{"compound": "reaction Al(CH3CH(CH2)CH3)Br2* → Al(CH3CH(CH2)CH3)Br* + Br* on Al-terminated D023-ZrAl3(110)", "method": "optB88-vdW//rev-vdW-DF2", "remark": "the same calculation in rev-vdW-DF2 missed its lab check", "energy barrier for the surface reaction from the adsorbed initial state [eV]": 0.04, "transition-state energy referenced to the vapor-phase reactant [eV]": -2.16}
{"compound": "decomposition of HCOOH* to HCOO* + H* over Ir(211) in the presence of coadsorbed cyclopentadienyl (Cp) at 1.6 nm⁻²", "system": "periodic surface cell of 1.82 square nanometres", "method": "r2SCAN+rVV10//rev-vdW-DF2", "remark": "the same calculation in rev-vdW-DF2 missed its lab check on clean surfaces' barriers", "energy barrier for the surface reaction from the adsorbed initial state [eV]": 0.17, "reverse Ea relative to isolated adsorbed products [eV]": 1.55}
{"compound": "the reaction CoCl* → Co* + Cl* on Co/Si-terminated CoSi2(110)", "method": "r2SCAN+rVV10//rev-vdW-DF2", "remark": "the same calculation in rev-vdW-DF2 missed its lab check", "energy barrier for the surface reaction from the adsorbed initial state [eV]": 0.11}
{"compound": "fragmentation of adsorbed SiH4 into adsorbed SiH3 and one hydrogen adatom on the Si-terminated (111) face of C54 TiSi2 precovered with fluorine at an areal density of 15.4 atoms/nm²", "system": "periodic surface cell of 1.36 square nanometres", "method": "RPBE//rev-vdW-DF2", "remark": "the surface itself rearranges; the layer rearranges into a lower form than its reference; the layer has a lower arrangement that the search missed; counts from the reactant's rearranged layer; may include a further rebuilding of the surface; the barrier may be too low, as DFT didn't follow the whole path; the reactant is unbound in this method, so this means little", "energy barrier for the surface reaction from the adsorbed initial state [eV]": 1.85}
{"compound": "dissociation of adsorbed ScI3 into adsorbed ScI2 and I on CH3-precovered Al/Sc-terminated Al3Sc(111) (8.6 CH3/nm²)", "system": "periodic surface cell of 1.16 square nanometres", "method": "optB88-vdW//rev-vdW-DF2", "remark": "the same calculation in rev-vdW-DF2 missed its lab check on clean surfaces' barriers", "energy barrier for the surface reaction from the adsorbed initial state [eV]": 1.78, "transition-state energy referenced to the vapor-phase reactant [eV]": 0.07}
{"compound": "MoCl3(ads) → MoCl2(ads) + Cl(ads) on Mo3Si(110) (Si termination, Si precoverage 17.7 nm⁻²)", "system": "periodic surface cell of 1.35 square nanometres", "method": "optB88-vdW//rev-vdW-DF2", "remark": "the same calculation in rev-vdW-DF2 missed its lab check on clean surfaces' barriers; the surface itself rearranges; an adsorbed state may be short-lived; the search may have missed a lower arrangement of the layer", "energy barrier for the surface reaction from the adsorbed initial state [eV]": 0.13, "reverse Ea relative to isolated adsorbed products [eV]": 0.76}
{"compound": "elementary step *SiF3N(CH3)2 → *SiF2N(CH3)2 + *F on the Ni/Si-terminated (010) facet of NiSi in the cell setting with b < a < c", "method": "rev-vdW-DF2", "remark": "this method missed its lab check", "energy barrier for the surface reaction from the adsorbed initial state [eV]": 0.34, "transition-state energy referenced to the vapor-phase reactant [eV]": -0.22}
{"compound": "reaction CHCHC(C)CHCH* → CHCHCCHCH* + C* on Si-terminated HfSi(210) (axes b < c < a)", "method": "optB88-vdW//rev-vdW-DF2", "remark": "the same calculation in rev-vdW-DF2 missed its lab check; the surface itself rearranges", "energy barrier for the surface reaction from the adsorbed initial state [eV]": 0.76}
{"compound": "the reaction Ni(CH2CHCH2)2* → Ni(CH2CHCH2)* + CH2CHCH2* on Si-terminated NiSi2(111) precovered with 5.2 CH3 per nm²", "system": "1.15 nm² cell", "method": "rev-vdW-DF2", "remark": "this method missed its lab check on clean surfaces' barriers; the barrier may be too high, as the path starts above the reactants' lowest state; the saddle has no imaginary mode on a rigid slab", "energy barrier for the surface reaction from the adsorbed initial state [eV]": 0.43, "transition-state energy referenced to the vapor-phase reactant [eV]": -1.19, "difference in gas-referenced transition-state energy between the covered and clean surfaces (covered − clean) [eV]": 1.54}
{"compound": "reaction AlH3(N(CH3)3)* → AlH2(N(CH3)3)* + H* on Al-terminated θ-CuAl2(001) precovered with 1.1 iPr-amd per nm²", "system": "1.83 nm² cell, iPr-amd: N,N'-diisopropylacetamidinate", "method": "optB88-vdW//rev-vdW-DF2", "remark": "the same calculation in rev-vdW-DF2 missed its lab check on clean surfaces' barriers; the saddle is mainly another motion than the bond's breaking", "energy barrier for the surface reaction from the adsorbed initial state [eV]": 0.65, "transition-state energy referenced to the vapor-phase reactant [eV]": -0.81}
{"compound": "*CH3CHCH → *CH2CHCH + *H on Ni2Al3(10-11) (Al-terminated)", "method": "optB88-vdW//rev-vdW-DF2", "remark": "the same calculation in rev-vdW-DF2 missed its lab check", "energy barrier for the surface reaction from the adsorbed initial state [eV]": 1.13}
{"compound": "reaction MoCp2* → Mo(Cp)* + (Cp)* on Si-terminated Mo5Si3(110)", "method": "r2SCAN+rVV10//rev-vdW-DF2", "remark": "the same calculation in rev-vdW-DF2 missed its lab check; the barrier may be far too high, as the path may not begin at the reactant's lowest pose; the saddle is mainly another motion than the bond's breaking", "energy barrier for the surface reaction from the adsorbed initial state [eV]": 1.12}
{"compound": "loss of one H atom from adsorbed CNH to the Pt(111) surface, leaving CN* and H*", "method": "r2SCAN+rVV10//rev-vdW-DF2", "remark": "the same calculation in rev-vdW-DF2 missed its lab check", "energy barrier for the surface reaction from the adsorbed initial state [eV]": 1.02}
{"compound": "reaction Ru(EtCp)(dmpd)* → Ru(cyclo[C(CH2CH3)CCHCHCH])(dmpd)* + H* on Ru(10-15) precovered with 5.9 NH per nm²", "system": "1.69 nm² cell, dmpd: 2,4-dimethylpentadienyl", "method": "rev-vdW-DF2", "remark": "this method missed its lab check on clean surfaces' barriers; the layer rearranges into a higher form than its reference, and a lower one may exist; the search may have missed a lower arrangement of the layer", "energy barrier for the surface reaction from the adsorbed initial state [eV]": 0.93, "transition-state energy referenced to the vapor-phase reactant [eV]": -1.11}
{"compound": "the reaction CH3C(O)2CHC(C)O* → CH3C(O)2CHCO* + C* on Rh(100)", "method": "rev-vdW-DF2", "remark": "this method missed its lab check", "energy barrier for the surface reaction from the adsorbed initial state [eV]": 0.84}
{"compound": "elementary step *Hf(NH2)F → *Hf(HF)(NH) on the Hf/N-terminated (100) surface of HfN", "method": "r2SCAN+rVV10//rev-vdW-DF2", "remark": "the same calculation in rev-vdW-DF2 missed its lab check; the path's real top is probably higher; probably too high; only an estimate, as no saddle converged; a reactant or product has no intact minimum", "energy barrier for the surface reaction from the adsorbed initial state [eV]": 3.00}